amorphous As$_{22}$Ge$_{37}$S$_{25}$Se$_{16}$ | r²SCAN+rVV10 (remark: a learned potential made the glass) | density (d) 4.132 g/cm^3 | Young's modulus 32.6 GPa | mean coordination number 2.95 | average bond length 2.388 Å | per-atom formation energy -0.109 eV per atom
amorphous B$_{14}$Fe$_{72}$W$_{14}$ | r2SCAN meta-GGA (remark: a learned potential made the glass) | density (d) 9.656 g/cm^3 | mean coordination number 12.3 | average bond length 2.549 Å | per-atom formation energy 0.157 eV per atom
amorphous Al$_{0.4}$Mg$_{0.38}$Hf$_{0.22}$O$_{1.42}$ | r²SCAN+rVV10 (remark: a learned potential made the glass) | density (d) 4.897 g/cm^3 | Young's modulus 142 GPa | average cation coordination 4.99 | average bond length 1.966 Å | per-atom formation energy -3.25 eV per atom
amorphous Ge$_{22}$Sb$_6$Se$_{72}$ | r²SCAN+rVV10 (remark: a learned potential made the glass) | density (d) 4.307 g/cm^3 | Young's modulus 14.3 GPa | mean coordination number 2.51 | average bond length 2.415 Å | per-atom formation energy -0.153 eV per atom
amorphous Hf$_{0.87}$Ta$_{0.13}$O$_{2.065}$ | r²SCAN+rVV10 (remark: a learned potential made the glass) | density (d) 9.252 g/cm^3 | Young's modulus 134 GPa | average cation coordination 6.42 | average bond length 2.097 Å | per-atom formation energy -3.62 eV per atom
amorphous Hf$_{0.58}$Zr$_{0.25}$Al$_{0.12}$Sc$_{0.05}$O$_{1.915}$ | r²SCAN+rVV10 (remark: a learned potential made the glass) | density (d) 7.592 g/cm^3 | Young's modulus 137 GPa | average cation coordination 6.15 | average bond length 2.084 Å | per-atom formation energy -3.65 eV per atom
amorphous B$_{34}$Co$_{55}$Fe$_{11}$ | r2SCAN meta-GGA (remark: a learned potential made the glass) | density (d) 7.790 g/cm^3 | mean coordination number 11.9 | average bond length 2.340 Å | per-atom formation energy -0.0374 eV per atom
amorphous Zn$_{0.68}$Ga$_{0.23}$W$_{0.09}$O$_{1.295}$ | r²SCAN+rVV10 (remark: a learned potential made the glass) | density (d) 5.785 g/cm^3 | Young's modulus 90.3 GPa | average cation coordination 4.40 | average bond length 1.950 Å | per-atom formation energy -1.78 eV per atom